Computed values

AM05 predicts that hexagonal FeGe (P6/mmm, No. 191) ([11-20] axis strained by +2.4%, remaining dimensions unchanged) has a density of states within about 0.2 eV of the Fermi level of 0.905 states/eV per atom, a spin polarisation near the Fermi level of -57.75 % and a largest spin moment on one atom of 1.451 μB. Experimentally, unstrained FeGe (hexagonal, P6/mmm) has an ordered moment of 1.67 μB (for Fe, 4.2 K).

DFT (r2SCAN) predicts that Sn2AlCo2 (P-3m1, No. 164) (-1% biaxial strain parallel to (10-10)) has a density of states within about 0.2 eV of the Fermi level of 0.332 states/eV per atom, an energy relative to the unstrained cell of 2.614 meV/atom and a mean in-plane stress, positive in tension of -2.658 GPa.

DFT-PBEsol predicts that Ta4Mo3Ir (Pmmm) (+2.4% biaxial strain in the (001) plane, other dimensions held) has a density of states within about 0.2 eV of the Fermi level of 0.582 states/eV per atom, an energy relative to the unstrained cell of 31.78 meV/atom and a mean in-plane stress, positive in tension of 12.32 GPa.

DFT-PBEsol gives SnPd2 (P6_3/mmc, No. 194) a density of states within about 0.2 eV of the Fermi level of 0.415 states/eV per atom.

MGGAC gives AlIr6Zr (P4/mmm, No. 123) (uniaxially strained by -1% along [001]) a density of states within about 0.2 eV of the Fermi level of 0.731 states/eV per atom.

optB88-vdW gives Sn4Cu2La3 (C2/m, No. 12) a density of states within about 0.2 eV of the Fermi level of 0.471 states/eV per atom.

PBEsol+SOC predicts that W3Mo3Si2 (R32, No. 155) (+2% biaxial strain parallel to (0001)) has a density of states within about 0.2 eV of the Fermi level of 0.485 states/eV per atom.

r²SCAN+rVV10+SOC predicts that La3Cd4 (Immm) (remark: doubtful) has a density of states within about 0.2 eV of the Fermi level of 0.915 states/eV per atom.

DFT-PBEsol gives Ru2DyBP (Cmcm, No. 63) (-1.5% biaxial strain parallel to (001)) a density of states within about 0.2 eV of the Fermi level of 1.671 states/eV per atom, a spin polarisation near the Fermi level of -71.02 %, a largest spin moment on one atom of 4.765 μB, an energy relative to the unstrained cell of 6.949 meV/atom and a mean in-plane stress, positive in tension of -5.155 GPa.

mBEEF predicts that Zn2Ni4Sc3 (C2/m, No. 12) has a density of states within about 0.2 eV of the Fermi level of 0.542 states/eV per atom.

r²SCAN+D3(BJ) predicts that TiSe2 (R-3m) (remark: doubtful: the average over energy may be far from the value at the Fermi level itself, and can even change the other way) has a density of states within about 0.2 eV of the Fermi level of 0.214 states/eV per atom.

DFT-PBEsol predicts that ZnPt2Ge2 (P-3m1, No. 164) (2 GPa) has a density of states within about 0.2 eV of the Fermi level of 0.430 states/eV per atom.

DFT (r2SCAN) gives Zr4AsSe5 (C2/m) (+2.4% biaxial strain in the (001) plane, other dimensions held) a density of states within about 0.2 eV of the Fermi level of 0.414 states/eV per atom, an energy relative to the unstrained cell of 14.30 meV/atom and a mean in-plane stress, positive in tension of 3.807 GPa.

optPBE-vdW predicts that Hf3Si2N (P-3m1) has a density of states within about 0.2 eV of the Fermi level of 0.541 states/eV per atom.

DFT-PBEsol gives CrB-type TaB ((001) biaxial strain, ε∥ = +1%, ε⊥ = 0) a density of states within about 0.2 eV of the Fermi level of 0.216 states/eV per atom, a mean Fermi velocity of 6.564 10⁵ m/s, an energy relative to the unstrained cell of 4.393 meV/atom and a mean in-plane stress, positive in tension of 6.932 GPa.

v2-sregTM predicts that NiCo5 (Cmmm, No. 65) (uniaxially strained by +1.6% along [100]) has a density of states within about 0.2 eV of the Fermi level of 1.011 states/eV per atom, a spin polarisation near the Fermi level of -72.13 % and a largest spin moment on one atom of 1.786 μB.